First-principles data

At the RPBE level, Cl2 adsorbed on bare Rh(111) (coverage 1.01 per nm², reacted: split into 2 × Cl (on Rh), 1 Cl-Cl bond opened) shows a shortest Cl(adsorbate)-Rh(surface) bond length of 2.46 Å.